Computed values

compound	system	functional	remark	result
COOH on acac-precovered Ir(211) (1.6 acac/nm²)	1.82 nm² cell, acac: acetylacetonate	RPBE//rev-vdW-DF2	the same calculation in rev-vdW-DF2 missed its lab check on clean surfaces; the layer has a lower arrangement that the search missed; the search may have missed a lower arrangement of the layer; the clean surface's cell may differ in width	change in adsorption energy from the clean surface (positive if weaker) -0.06 eV
reaction Ni(CH2CHCH2)(Cp)* → Ni(CH2CCH2)(Cp)* + H* on Si-terminated NiSi2(111) precovered with 5.2 H per nm²	1.15 nm² cell	harmonic transition-state theory on r2SCAN+rVV10//rev-vdW-DF2	the same calculation in rev-vdW-DF2 missed its lab check on clean surfaces' barriers; the saddle is mainly another motion than the bond's breaking; may be too fast, as any rise to the separated fragments isn't counted	log10 of the forward rate constant in s⁻¹ (200 °C) -1.6; log10 of the forward rate constant in s⁻¹ (300 °C) 1.0; log10 of the forward rate constant in s⁻¹ (400 °C) 2.8; log10 of the reaction probability per collision from the gas (300 °C, if the layer doesn't block it) -2.5
amorphous Ga-Zn-O with Ga:Zn = 5:1	Ga atom (bonded to 5 O; to 4 O without the defect; 3.67 Å from the defect) at an O vacancy (charge +2; the missing O was bonded to 2 Ga and 1 Zn; nearest metals Zn at 2.2 Å, Ga at 2.4 Å, Ga at 2.9 Å, Zn at 3.3 Å and Ga at 3.3 Å)	r2SCAN	such values missed their lab check; a learned potential made the glass; includes a lasting rearrangement of the glass	quadrupole coupling C_Q of ⁷¹Ga 17.1 MHz; field-gradient asymmetry η 0.48
gaseous RuCl2F2	-	PW6B95-D3(BJ)//ωB97X-D3(BJ)	-	energy of the triplet relative to the quintet 3.8 kJ/mol; energy of the singlet relative to the quintet 8.7 kJ/mol